Calculated properties

Crystal; Symmetry; System; Method; Remark; Result
CsRbGeBr4; I4mm, no. 107; -2% biaxial strain in the (110) plane; DFT-PBEsol; -; softest optical mode frequency at q = 0 (negative if unstable) 22.78 1/cm
HfSi3C4; Amm2; -; DFT-PBEsol; -; "softest optical mode frequency at q = 0 (negative if unstable) 130.4 1/cm; orientationally averaged electronic relative permittivity εr,∞ 9.888; direction-averaged n(0) 3.145"
VPd2Cu; P4/mmm, no. 123; -; vdW-DF3-opt1; -; softest optical mode frequency at q = 0 (negative if unstable) 107.1 1/cm
Hf2VSe4Te2; P3m1, no. 156; -; r2SCAN+D3(BJ); -; softest optical mode frequency at q = 0 (negative if unstable) 17.09 1/cm
Li3BN2; P42/mnm; at 15 GPa; DFT-PBEsol; -; softest optical mode frequency at q = 0 (negative if unstable) 101.1 1/cm
Au3Sn6BiSb2; C2/m, no. 12; +1.5% uniaxial strain along [001], other dimensions held; DFT-PBEsol; -; softest optical mode frequency at q = 0 (negative if unstable) 32.48 1/cm
Si3Se4; C2/m, no. 12; -; PET-OMAD-S (machine-learned potential); -; softest optical mode frequency at q = 0 (negative if unstable) 88.70 1/cm
LuRh2PtB; P4/mmm, no. 123; -; DFT-r2SCAN; -; softest optical mode frequency at q = 0 (negative if unstable) 87.65 1/cm
Sr2NiCu; R3m, no. 160; -; DFT-HSE06; -; softest optical mode frequency at q = 0 (negative if unstable) 71.86 1/cm
WRuCoPd; Pmmm, no. 47; -; DFT-r2SCAN; -; softest optical mode frequency at q = 0 (negative if unstable) 79.19 1/cm
BaCu4P2; R-3m, no. 166; -; MACE-MPA-0 (machine-learned potential); -; softest optical mode frequency at q = 0 (negative if unstable) 69.78 1/cm
PbO2; Pnnm; at 4.5 GPa; DFT-HSE06; doubtful; softest optical mode frequency at q = 0 (negative if unstable) 44.72 1/cm
Pt2Rh3Al5; P4/mmm, no. 123; -; DFT-PBEsol; -; softest optical mode frequency at q = 0 (negative if unstable) 59.78 1/cm
PdGeS4; P2/m, no. 10; -; vdW-DF-cx; -; softest optical mode frequency at q = 0 (negative if unstable) 118.6 1/cm
wurtzite boron phosphide; P6_3mc, no. 186; +1.5% biaxial strain in the (11-20) plane; DFT (LDA); -; softest optical mode frequency at q = 0 (negative if unstable) 215.7 1/cm
In2S3 (indium sulfide); R-3, no. 148; -; DFT-r2SCAN; -; softest optical mode frequency at q = 0 (negative if unstable) 64.27 1/cm
cubic antiperovskite Ca3GeO; -; -; DFT-HSE06; -; softest optical mode frequency at q = 0 (negative if unstable) 115.2 1/cm
FeCuB2; Imm2; -; DFT-HSE06; doubtful: a missing or small moment may come from starting with too little spin, or none; softest optical mode frequency at q = 0 (negative if unstable) 133.2 1/cm
YCd5; F-43m, no. 216; -; DFT-PBEsol; -; softest optical mode frequency at q = 0 (negative if unstable) 27.38 1/cm
TaMoSi2C4; P3m1, no. 156; at 4 GPa; DFT-PBEsol; -; softest optical mode frequency at q = 0 (negative if unstable) 60.73 1/cm
Ta2PtPd; Cmmm; +1.5% biaxial strain in the (001) plane, other dimensions held; BEEF-vdW; -; softest optical mode frequency at q = 0 (negative if unstable) 53.99 1/cm
HgZn2CdSSe3; Cm; +0.75% biaxial strain in the (001) plane; PET-OMat-S (machine-learned potential); -; softest optical mode frequency at q = 0 (negative if unstable) 28.21 1/cm
MgLa2GeO6; R-3; at 20 GPa; PET-OMAD-S (machine-learned potential); -; softest optical mode frequency at q = 0 (negative if unstable) 108.4 1/cm
TaPd2P2; P-3m1, no. 164; -; SevenNet-0 (machine-learned potential); -; softest optical mode frequency at q = 0 (negative if unstable) 46.65 1/cm
WZ gallium arsenide; -; +2.25% shear strain between [0001] and [11-20]; GFN1-xTB (tight binding); -; softest optical mode frequency at q = 0 (negative if unstable) 47.24 1/cm
LiO (lithium peroxide); P4_2/mnm, no. 136; at 3 GPa; DFT-r2SCAN; doubtful: two programs disagree under PBEsol; softest optical mode frequency at q = 0 (negative if unstable) 94.93 1/cm
MnAlPb; Pnma, no. 62; -; DFT-PBEsol; -; softest optical mode frequency at q = 0 (negative if unstable) 31.06 1/cm
Zn5S2Te3; Imm2, no. 44; -; PET-OMat-S+D3(BJ) (machine-learned potential); -; "softest optical mode frequency at q = 0 (negative if unstable) 42.90 1/cm; lattice thermal conductivity (κxx + κyy + κzz)/3 at room temperature 7.558 W m⁻¹ K⁻¹; mean κ_lat of the monoisotopic crystal at room temperature 7.798 W m⁻¹ K⁻¹"
Pt3Au2; R-3m, no. 166; +1.5% shear strain between [11-20] and [0001]; DFT-r2SCAN; -; softest optical mode frequency at q = 0 (negative if unstable) 28.59 1/cm
CdRh2In; Fm-3m; -; DFT-r2SCAN; -; softest optical mode frequency at q = 0 (negative if unstable) 154.5 1/cm
Hf2S; P63/mmc; -2.4% biaxial strain in the (10-10) plane; DFT-HSE06; -; softest optical mode frequency at q = 0 (negative if unstable) 85.03 1/cm
In2GaSb3; I-4m2, no. 119; -; PET-OMat-S (machine-learned potential); -; "softest optical mode frequency at q = 0 (negative if unstable) 35.87 1/cm; lattice thermal conductivity (κxx + κyy + κzz)/3 at room temperature 8.013 W m⁻¹ K⁻¹; κph(300 K) perpendicular to the c axis 8.697 W m⁻¹ K⁻¹; lattice thermal conductivity κL along c at room temperature 6.643 W m⁻¹ K⁻¹; mean κ_lat of the monoisotopic crystal at room temperature 8.058 W m⁻¹ K⁻¹"